RhSi [Pnma], Rh_Si-V_Si pair | r²SCAN (remark: not checked against measurements) | pair binding energy for Si vacancy and Rh on Si's site (positive = bound) 0.52 eV
AlRh [Pm-3m], Rh_Al-V_Al pair | RPBE (remark: not checked against measurements) | pair binding energy for Al vacancy and Rh on Al's site (positive = bound) -0.18 eV